DFT results

Task: estimate the r2SCAN result for the (10-10) surface of Zr5GeSb3 in P63/mcm (ending in Sb over Zr).
Answer: electron work function 4.13 eV

Q: What does r2SCAN give for a Mg2Au3Al(110) slab in Cmmm (Mg-terminated, with Au and Al beneath)?
A: The electron work function is 3.64 eV.